DFT results

Crystal & Space group & Case & Functional & Remark & Result \\
\hline
Ag2O3 & Fdd2 & +1% biaxial strain in the (100) plane & HSE06 & - & calculated energy gap 1.71 eV \\
monoclinic Cs4NaLiB2P4 & Cm & - & GW (G₀W₀@HSE06) & - & calculated energy gap 3.25 eV \\
orthorhombic Pt2CoPdNi4Si4 & Amm2 & (001) biaxial strain, ε = -1% & r²SCAN & - & largest Pt–ligand distance in the first coordination shell 2.962 Å; strain component in the direction normal to (001) 0.902 % \\
Hf3Pd2Al3 & P-62m & - & rev-vdW-DF2 & - & density of electronic states g(E) within roughly 0.2 eV on either side of the Fermi level 0.574 states/eV per atom \\
rhombohedral MgCoNi3O8 & R-3m & (11-20) biaxial strain, ε = +3% & HSE06 & - & calculated energy gap 0.00 eV \\
ZnInGaSe3Te & P1 & - & r²SCAN & - & conduction-band effective mass 0.16 m_0 \\
MnCo4Al5 & P4/mmm & +1.5% uniaxial strain along [100], other dimensions held & GGA-PBEsol & - & average nearest-neighbor distance 2.464 Å; minimum first-shell distance around Al 2.454 Å; largest Al–ligand distance in the first coordination shell 3.154 Å \\
tetragonal MnAg3 & P4/mmm & - & PET-OMat-S (machine-learned potential) & - & V/N 17.4 Å3/atom \\
CrTaN2 & Cm & - & TM & - & calculated energy gap 0.00 eV \\
HfNb2Pd15Si3 & Cmmm & - & r²SCAN & - & density of electronic states g(E) within roughly 0.4 eV on either side of the Fermi level 0.592 states/eV per atom \\
Zr2NiSi3 & P63/mmc & - & SevenNet-0 (machine-learned potential) & - & V/N 14.7 Å3/atom \\
tetragonal VAl2Fe & I4/mmm & - & GGA-PBEsol & - & unit-cell edge length a 3.839 Å; length of lattice vector c 7.218 Å; ρ 5.019 g/cm³; average nearest-neighbor distance 2.635 Å \\
Ti4ZrSe10 & P-3m1 & - & rev-vdW-DF2 & - & density of electronic states g(E) within roughly 0.4 eV on either side of the Fermi level 0.380 states/eV per atom \\
rhombohedral Ir3Al3Si & R-3m & - & PET-OMat-S (machine-learned potential) & without LO-TO splitting & ω_max(Γ) 385 cm^-1 \\
monoclinic FeV2TeO5 & Cm & - & rVV10 & - & V/N 11.7 Å3/atom \\
orthorhombic Cr5Fe3 & Cmmm & - & mTASK & doubtful & density of electronic states g(E) within roughly 0.2 eV on either side of the Fermi level 0.718 states/eV per atom; spin polarization near the Fermi level -22.10 %; largest on-site spin moment 3.262 Bohr magnetons \\